Simulation summary

## Sr3B2S6 in C2/c, No. 15
HSE06 results
E_form: -1.52 eV/atom